Calculated properties

[r²SCAN+rVV10] Rb₃Cu₂HgCl₉ (#164): states at Fermi level with spin-orbit coupling = 0.15 per eV per atom
[DFT-r2SCAN] Y₄Cu₃In (#166): mean Bader basin volume (Y) = 17.2 Å³, mean Bader basin volume (Cu) = 25.8 Å³, mean Bader basin volume (In) = 32.4 Å³